DFT results

Formula	Symmetry	Case	Theory	Remark	Result
SnCdPbSe₃	C2, No. 5	-	LAK	-	median optical transition energy E_med 3.107 eV
Cu₂NiTi	P4/nmm, No. 129	-	PET-OMat-S (machine-learned potential)	without LO-TO splitting	top zone-centre optical mode 281 cm^-1
Co₂TiP₂	P3̄m1, No. 164	Co-site Fe (Fe_Co), with 8.33% iron	r2SCAN meta-GGA	-	D(E) averaged from about 0.4 eV below to about 0.4 eV above EF 0.701 states/eV per atom
(100) MnV₁₀ surface	C2/m, No. 12	t_film = 13.7 Å	DFT (PBEsol)	-	D(E) averaged from about 0.2 eV below to about 0.2 eV above EF 1.359 states/eV per atom
TiTl₂LiCl₆	-	(101̄0)-oriented film, approximately 12 Å thick, indexed in the ordered unit cell, with Br on the outermost Cl sites	HSE06 hybrid DFT	doubtful	electron affinity (EA) 3.35 eV
SrSiH₆	R3̄m, No. 166	-	DFT (PBEsol)	-	volume per atom 9.4 Å3/atom
(101̄0) GaCo₃Sc₂ surface	P6₃/mmc, No. 194	t_film = 8.6 Å	r2SCAN meta-GGA	-	calculated energy gap 0.00 eV
(101̄0) CuMg₅ surface	P6̄2m, No. 189	t_film = 4.6 Å	HSE06 hybrid DFT	doubtful: it includes the strain energy of another functional's geometry	surface energy 0.83 J m-2
Ce2N2Se	P-3m1	(10-11) surface, 12.1 Å film	r2SCAN meta-GGA	-	IP 2.77 eV
Mo₂VCsO₈	-	(101̄0)-oriented film, thickness: approx. 15 Å	HISS	-	electron affinity (EA) 3.39 eV
(100) Zn₅Cu₄Ba₂ surface	C2/m, No. 12	t_film = 15.3 Å	r2SCAN meta-GGA	-	mean nearest-neighbour (NN) spacing 2.555 Å; slab thickness d between the centres of the outermost atoms 14.94 Å; shortest interatomic distance d_min 2.331 Å
Co₃Fe₄	R3̄m, No. 166	-	HSE06 hybrid DFT	-	D(E) averaged from about 0.2 eV below to about 0.2 eV above EF 0.261 states/eV per atom; spin polarization near EF -18.28 %; largest local magnetic moment (spin contribution) 3.218 μB